Calculated properties

Formula, Theory, E − E_start [eV]
"Si: the Si(001) surface with 2 Br and 1 H added, and 2 Si removed, structure ddee91", PBEsol, -2.00